First-principles data

Q: What does GGA-PBEsol give for neutral Zr on the Ge site (ZrGe) in ordered Hf0.5Zr0.5GeO4 in P422, No. 89 (relative to the pure elements, supercell of 24 atoms)?
A: The E_f is -4.73 eV.

Q: What does BLYP+D3 give for a neutral In vacancy (VIn) (site 3 of 6) in In6As5Sb in Pm, No. 6 (relative to the pure elements, supercell of 24 atoms) (remark: doubtful: it includes the strain energy of another functional's geometry)?
A: The E_f is 2.75 eV.

Q: What does GGA-PBE give for neutral Te on the Zn site (TeZn) (site 3 of 3) in ordered Hg0.5Zn0.5Te in P3m1, No. 156 (relative to the pure elements, supercell of 36 atoms)?
A: The E_f is 2.07 eV.

Task: estimate the PET-OMat-S (machine-learned potential) result for a neutral Si vacancy (next to 1 Ge and 3 Si) in Ge5Si7 in R3 (24-atom cell, Si-rich).
Answer: E_f 3.32 eV